## RbErZnSe₃ (Cmcm)
r²SCAN+rVV10 results
V/N: 27.5 Å³ per atom

## Pd₄Au₃ (R3̄m)
r²SCAN results
rigidity modulus: 35 GPa
E-modulus: 98 GPa

## LuSnF₇ (P2₁/c)
the study of doping limits (r²SCAN, against HSE06's band edges) results
n-type doping limit below the conduction band minimum: 1.15 eV

## Ca3PdSb2 (Pnma)
r²SCAN+rVV10 results
calculated band gap: 0.34 eV

## HoFeAl (Amm2)
r²SCAN results
V/N: 18.1 Å³ per atom

## α-dicobalt silicide
r²SCAN results
D_calc: 7.74 g cm⁻³
energy above the lowest-energy combination of other phases: 4 meV per atom
atomization energy per atom: 5.02 eV per atom
density of states at the Fermi level: 0.47 per eV per atom
experimental value: density = 7.28 g/cm³ (C37)

## Hf₆CN₂ (P3̄1m), non-spin-polarized
r²SCAN results
E_form: -1.16 eV per atom

## Zr₂VRe₃ (P6₃/mmc)
r²SCAN results
E_form: -0.43 eV per atom

## ordered Ga₀.₂₅Al₀.₇₅As (P4̄3m), sodium at an interstitial site (Naᵢ)
a hydrogen-like model (on r²SCAN's band mass) results
remark: a hydrogen-like estimate
donor level below the CBM (DD-RSH-CAM): 0.02 eV
distance of the deepest charge transition level from the closer band edge, calculated with DD-RSH-CAM: 0.02 eV

## face-centered cubic lead, (331) surface plane
r²SCAN+rVV10 results
γ_surf: 0.50 J/m^2
experimental value: Pb (Fm-3m): mean surface energy = 0.56 J/m² (generally measured just below melting point)

## CaHg2Te3 (Cc)
G₀W₀@r²SCAN (with r²SCAN's spin-orbit coupling added) results
calculated lowest direct energy gap at the G0W0 level including spin–orbit interaction: 1.16 eV
calculated Eg,dir − Eg (G0W0+SOC): 0.00 eV

## β-divanadium nitride (P3̄1m), (112̄1) surface plane
r²SCAN results
γ_surf: 2.44 J/m^2

## lutetium(III) telluride (Lu₂Te₃) (Fddd)
HSE results
calculated smallest direct band-gap energy Eg,dir: 1.23 eV
calculated E_gap with SO coupling: 0.87 eV

## Ba₂HfO₄ (I4/mmm)
evGW0 results
calculated band gap: 5.53 eV

## Li₂ZnSe₂ (P3m1)
r²SCAN+rVV10 results
E_form: -1.15 eV per atom

## ordered Sr₀.₈₇₅Ca₀.₁₂₅Al₂Si₂O₈ (P3̄)
r²SCAN results
net magnetic moment μ: 0.00 μB per atom

## chalcopyrite InAlAs2 (I-42d)
r²SCAN results
E_form: -0.51 eV per atom

## CeNiTeO₆ (P4₂nm)
r²SCAN+U results
D_calc: 6.17 g cm⁻³
energy above the lowest-energy combination of other phases: 75 meV per atom

## CaAl2P2 (P63/mmc)
HSE results
calculated band gap: 0.87 eV

## B2 ScAl (Pm3̄m)
r²SCAN results
B0: 82 GPa

## HfTi₂C₃ (Immm)
GGA-PBEsol results
rigidity modulus: 183 GPa
E-modulus: 443 GPa

## Li2B (Cmcm)
r²SCAN results
rigidity modulus: 28 GPa
E-modulus: 68 GPa

## Co₂Cu₃ (R3̄m)
r²SCAN results
V/N: 11.3 Å³ per atom

## ScAl(BO₃)₂ (R3̄)
a fit to the RPA's screening (on r²SCAN's bands) results
inverse screening length: 1.51 Å⁻¹

## CaPt3Ga2 (P6/mmm)
the RPA on formation and cohesion (on r²SCAN's orbitals) results
formation energy E_f at the RPA level: -0.89 eV per atom
RPA cohesive energy: 4.84 eV per atom

## YCu3O4 (Pm-3n)
r²SCAN results
V/N: 10.9 Å³ per atom

## Zn₁₅PbGe₁₆As₈P₂₄ (P1), (001) surface plane
r²SCAN results
remark: may be polar
γ_surf: 0.81 J/m^2

## Sc6N5 (C2/m)
r²SCAN+rVV10 results
V/N: 12.5 Å³ per atom

## Hf₅BSb₃ (P6₃/mcm)
r²SCAN results
V/N: 19.4 Å³ per atom

## Sc₂Hf₂N₃ (C2/m)
r²SCAN+rVV10 results
E_form: -1.86 eV per atom

## SrSnGeO₅ (P1̄)
r²SCAN+rVV10 results
B0: 105 GPa

## Na₂La₂Ti₃O₁₀ (I4/mmm)
r²SCAN results
B0: 135 GPa